{"formula": "diamond cubic elemental silicon", "case": "substitutional nickel atom, charge +1, spin 1/2, about C3v symmetry, nucleus: Si with 4 Si at 2.35 to 2.37 Å, 5.99 Å from the atom with the most spin, mean of 3 alike", "xc": "r²SCAN on HSE06 geometries", "remark": "sensitive to the k-mesh; the isotropic part lacks core polarization", "isotropic hyperfine constant a(²⁹Si) [MHz]": -6.77, "axial component b of the ²⁹Si hyperfine tensor (A∥ = a + 2b) [MHz]": -1.62}